Ca8Pd6CuAg in Fmm2 was studied in GGA-PBEsol, where its volume per atom equals 23.0 Å³/atom.